PBEsol run on Ba2LaRh [P4/nmm, No. 129], Ba-site Y (13-fold site), 1 in every 16 substituted (remark: doubtful: the moment doesn't fit the electron count, so bands are partly filled on this k-mesh) finished: net spin magnetization integrated over the cell = 2.143 μB, highest spin moment of any atom = 0.153 μB
r²SCAN run on Cu3Ga3Se2Te4 [C2], Ni substituting for Cu (site 1 of 3), 1 in 6 finished: net spin magnetization integrated over the cell = 1 μB, highest spin moment of any atom = 0.841 μB
TASK run on Sb4O5Cl2 [P2_1/c, No. 14], Cl-site Se, 1 in every 8 substituted finished: net spin magnetization integrated over the cell = 1.018 μB, highest spin moment of any atom = 0.361 μB
SCAN run on SrCaGe [F-43m, No. 216], Ca-site Lu, 1 in every 8 substituted (remark: doubtful: the moment doesn't fit the electron count, so bands are partly filled on this k-mesh) finished: net spin magnetization integrated over the cell = 0.778 μB, highest spin moment of any atom = 0.035 μB
AM05 run on MgHg4Zn3S8 [P3m1, No. 156], neutral Hg monovacancy (site 4 of 4), simulation box of 48 atoms (remark: doubtful) finished: net spin magnetization integrated over the cell = 0.218 μB, highest spin moment of any atom = 0.048 μB
PBEsol run on tetragonal magnesium orthotitanate, Mg-site Ga (6-fold site), 1 in every 8 substituted finished: net spin magnetization integrated over the cell = 0.999 μB, highest spin moment of any atom = 0.248 μB
r²SCAN run on Ca2LaAgF8 [I4/mmm, No. 139], neutral Ca monovacancy, simulation box of 24 atoms finished: net spin magnetization integrated over the cell = 2 μB, highest spin moment of any atom = 0.608 μB
r²SCAN run on Ruddlesden-Popper Ba2ZrO4, O-site As (next to 2 Zr), 1 in every 20 substituted finished: net spin magnetization integrated over the cell = 1 μB, highest spin moment of any atom = 0.457 μB
r2SCAN+rVV10 run on CsMnTe2 [P-1, No. 2], neutral interstitial Li atom, simulation box of 32 atoms (remark: doubtful) finished: net spin magnetization integrated over the cell = 0.327 μB, highest spin moment of any atom = 4.281 μB
r²SCAN run on beryllium diphosphide [C2/c, No. 15], P-site vanadium (site 1 of 5), 1 in every 16 substituted finished: net spin magnetization integrated over the cell = 4 μB, highest spin moment of any atom = 2.634 μB
r2SCAN+rVV10 run on K2SrCr2O8 [R-3m], neutral Cr vacancy, 26-atom cell (remark: doubtful: the cell's symmetry or starting geometry may have kept it from a lower structure) finished: net spin magnetization integrated over the cell = 6 μB, highest spin moment of any atom = 1.504 μB
r2SCAN+D3(BJ) run on Sr2HfPtO6 [C2/m, No. 12], neutral Sr monovacancy, simulation box of 30 atoms (remark: doubtful: the moment doesn't fit the electron count, so bands are partly filled on this k-mesh) finished: net spin magnetization integrated over the cell = 1.649 μB, highest spin moment of any atom = 0.250 μB